Q: What does GGA-PBEsol give for N substituting for O in MgHOF (space group Pnma) (1 in 8) (remark: doubtful)?
A: The calculated widest gap in the density of states around E_F is 2.935 eV.

Q: What does AM05 give for a (110) slab of Sr2AgGa (space group P4/mmm) (5.4 Å film)?
A: The vacuum work function is 1.5 eV.

Task: estimate the r²SCAN result for a K(Sr) center in SrNiSn3 (space group I4mm) (1 in 5).
Answer: unit cell dimension a 4.733 Å, lattice constant c 10.98 Å, ⟨d_NN⟩ (dopant site, 17-fold coordination) 3.622 Å and relative change in mean atomic volume 0.198 %

Task: estimate the r²SCAN result for a Vac(As)^{0} center (site 1 of 4) in InAl5As6 (space group R3) (24-atom cell, from the pure elements).
Answer: defect formation energy 4.9 eV

Task: estimate the r²SCAN result for a (100) slab of MnFeSi2 (space group P21) (4.4 Å film) (remark: doubtful).
Answer: vacuum work function 4.3 eV

Q: What does r2SCAN+SOC give for a Vac(Te)^{0} center (next to 2 Bi and 4 In) in In3BiTe4 (space group I4/mmm) (32-atom cell)?
A: The average DOS within approximately ±0.4 eV of the Fermi level is 0.392 states/eV per atom.

Task: estimate the SevenNet-0 (machine-learned potential) result for a Vac(Ir)^{0} center in TiIrGe (space group Pnma) (24-atom cell, from the pure elements).
Answer: defect formation energy 1.0 eV

Task: estimate the r2SCAN+rVV10+SOC result for a Pd(Al)^{0} center (10-fold site) in SrPd4Al8 (space group C2/m) (26-atom cell).
Answer: average DOS within approximately ±0.4 eV of the Fermi level 0.328 states/eV per atom

Q: What does r²SCAN give for S substituting for O (next to 1 Mn) in Sr4RuMnO8 (space group Cmmm) (1 in 16) (remark: not the ground state; doubtful)?
A: The average DOS within approximately ±0.4 eV of the Fermi level is 0.158 states/eV per atom, the spin polarization ratio near the Fermi energy is -28.12 %, the net spin magnetisation per cell is 12.08 μ_B and the maximum site-projected spin moment is 2.964 μ_B.

Q: What does MACE-MPA-0 (machine-learned potential) give for ZrRu2Si2 (space group I4/mmm)?
A: The cell volume per atom is 16 Å³ per atom.

Q: What does HSE give for a Se(Te) center in V3Te (space group Pm-3n) (1 in 8)?
A: The average DOS within approximately ±0.4 eV of the Fermi level is 0.460 states/eV per atom.

Task: estimate the HSE result for SrAuSbTe3 (space group P21/m).
Answer: calculated energy band gap 0.7 eV

Task: estimate the MACE-MPA-0 (machine-learned potential) result for a Ga(Al) center in MnIr3Al2 (space group P4/mmm) (1 in 8).
Answer: ΔE_sub 1.0 eV

Q: What does r²SCAN give for Ba2ZnGa4Ge3 (space group P-4m2)?
A: The unit cell dimension a is 4.705 Å and the lattice constant c is 10.23 Å.

Task: estimate the PBEsol+D3 result for K3AgAu2As2 (space group C2/m).
Answer: conduction-band effective mass 0.16 m₀

Q: What does r²SCAN give for a (110) slab of SrCaGe (space group F-43m) (13.0 Å film)?
A: The EA is 2.8 eV.